DFT results

crystal	space group	system	method	remark	static dielectric constant κ
AuGaHf	F-43m, cubic	-	DFT-PBEsol	doubtful	23.3
O8SnZr3	I-42m, tetragonal	-	DFT-PBEsol	-	62.6
pyrite-type N2Si	-	[111] axis strained uniaxially by +1%	r²SCAN+D3(BJ)	-	10.6
Lu2MgO6Sn	R-3, rhombohedral	fixed MgLa2SnO6 cell	DFT-PBEsol	-	15.7
wolframite-type ScNbO4	P2/c	+1% uniaxial strain along [001]	DFT-r2SCAN	-	26.0
AgLaMo2O8	I-4, tetragonal	under 20 GPa	DFT-PBEsol	-	19.1
AgSe2Y	P2/m, monoclinic	-	DFT-r2SCAN	-	14.5
BiCl6Fr	R-3, rhombohedral	-	SOGGA	doubtful	7.1
CsCl-type HK	-	(001) in-plane biaxial strain of +2.4%, no out-of-plane cell relaxation	DFT (LDA)	-	10.6
ScIn2AlN4	Cmmm	-	DFT-PBEsol	doubtful	79.8
AgCuMgSe4Si	I-4, tetragonal	-	DFT-PBEsol	doubtful	10.6
Mg3BeS2Se2	R3m	-	DFT-PBEsol	-	8.6